Calculated properties

At the MACE-MPA-0 (machine-learned potential) level, Pt2NpGe2 (I4/mmm) (remark: not the ground state) shows an average volume per atom of 18.6 Å3/atom.